DFT results

CsK₂Ag₃P₂ [R-3m] by r²SCAN+rVV10 → ΔH_f -0.4 eV per atom